Q: What does HSE06 on r2SCAN geometries give for a Ga atom (bonded to 5 O at 1.89 to 2.13 Å) in melt-quenched amorphous InGaZnO$_{4}$ (quench rate 270 K/ps) (defect-free, quenched sample 5) (remark: such values missed their lab check; a learned potential made the glass)?
A: The quadrupole coupling C_Q of ⁷¹Ga is -23.0 MHz.